PbSb4Te7 (P-3m1): theory against experiment

### Lattice constant c
| source | value | notes |
|---|---|---|
| experiment | 24.017 Å | trigonal |
| PBE+D3(BJ) | 23.64 Å | calculated |
| rVV10 | 24.19 Å | calculated |

### Lattice constant a
| source | value | notes |
|---|---|---|
| experiment | 4.306 Å | trigonal |
| rVV10 | 4.436 Å | calculated |
| PBE+D3(BJ) | 4.32 Å | calculated |